Simulation summary

1. ordered In0.75Ga0.25N (Pm-3m, No. 221): PBEsol crystal density 8.185 g cm⁻³, average nearest-neighbor distance ⟨d_NN⟩ 2.285 Å, a 4.569 Å, mean bond length at the Ga site for 6-fold coordination 2.285 Å, mean bond length at the In site for 6-fold coordination 2.285 Å
2. BaPbZr2O6 (barium lead zirconium oxide) (P4/mmm, No. 123): r2SCAN crystal density 7.069 g cm⁻³, average nearest-neighbor distance ⟨d_NN⟩ 2.264 Å, a 5.914 Å, unit cell dimension c 4.184 Å, mean bond length at the Zr site for 6-fold coordination 2.091 Å
3. Pt-Ag-Mg-Pb compound Pt4Ag4Mg3Pb (Pmm2, No. 25): LDA crystal density 11.66 g cm⁻³, average nearest-neighbor distance ⟨d_NN⟩ 2.735 Å, a 5.195 Å, lattice parameter b 5.475 Å, unit cell dimension c 7.469 Å, mean bond length at the Pb site for 16-fold coordination 3.189 Å
4. LiNb2O5 (lithium niobium oxide) (P2/m, No. 10): PBEsol crystal density 4.709 g cm⁻³, average nearest-neighbor distance ⟨d_NN⟩ 2.063 Å, mean bond length at the Li site for 12-fold coordination 2.788 Å
5. Sn3SiGe2O12 (P2, No. 3): PBE crystal density 4.120 g cm⁻³, average nearest-neighbor distance ⟨d_NN⟩ 1.788 Å, a 6.019 Å, lattice parameter b 5.283 Å, unit cell dimension c 9.146 Å, cell angle beta (conventional cell) 90.88 °
6. AsPNb2O8 (Pc, No. 7): PBEsol crystal density 4.477 g cm⁻³, average nearest-neighbor distance ⟨d_NN⟩ 1.788 Å, a 4.894 Å, lattice parameter b 5.409 Å, unit cell dimension c 12.73 Å, cell angle beta (conventional cell) 112.5 °
7. AgGaTe2 (I-42d): PBE crystal density 5.681 g cm⁻³, average nearest-neighbor distance ⟨d_NN⟩ 2.711 Å, a 6.405 Å, unit cell dimension c 12.34 Å, mean bond length at the Ga site for 4-fold coordination 2.681 Å; vs lab value: density 6.05 g/cm³ (chalcopyrite, X-ray), a = 6.301, c = 11.96 Å (chalcopyrite, 298 K)
8. ordered Cs0.75Rb0.25BaI3 (Pm, No. 6): PBEsol crystal density 4.473 g cm⁻³, average nearest-neighbor distance ⟨d_NN⟩ 3.482 Å, a 9.085 Å, lattice parameter b 5.216 Å, unit cell dimension c 20.03 Å, cell angle beta (conventional cell) 90.45 °
9. ordered Na0.5Li0.5BaCa2N (Amm2, No. 38): PBEsol crystal density 2.523 g cm⁻³, average nearest-neighbor distance ⟨d_NN⟩ 2.707 Å, a 6.376 Å, lattice parameter b 7.352 Å, unit cell dimension c 13.84 Å, mean bond length at the Ba site for 2-fold coordination 2.791 Å
10. Pt10AuAlAsP (Pmm2, No. 25): PBE crystal density 16.91 g cm⁻³, average nearest-neighbor distance ⟨d_NN⟩ 2.543 Å, a 3.949 Å, lattice parameter b 7.164 Å, unit cell dimension c 7.917 Å, mean bond length at the P site for 8-fold coordination 2.451 Å
11. Sn3ZnO4 (tin zinc oxide) (Cmmm, No. 65): r2SCAN crystal density 7.086 g cm⁻³, average nearest-neighbor distance ⟨d_NN⟩ 2.283 Å, a 7.626 Å, lattice parameter b 9.435 Å, unit cell dimension c 3.163 Å, mean bond length at the Sn site for 6-fold coordination 2.535 Å
12. Pd3Sb4 (palladium antimonide) (C2/m, No. 12): PBEsol crystal density 9.104 g cm⁻³, average nearest-neighbor distance ⟨d_NN⟩ 2.710 Å, a 12.74 Å, lattice parameter b 4.223 Å, unit cell dimension c 5.704 Å, cell angle beta (conventional cell) 106.5 °